Calculated properties

* cadmium chloride, nanosheet, uniaxial strain εyy = +2%, y in-plane and ⊥ shortest lattice vector: DFT (LDA) strain energy 1.428 meV/atom, uniaxial stress as force per unit width (positive for tension) 0.550 N/m
* anti-CdI2-type dititanium oxide, -4.5% biaxial strain parallel to (0001): PET-OMAD-S (machine-learned potential) strain energy 48.43 meV/atom, average in-plane stress (tensile positive) -15.03 GPa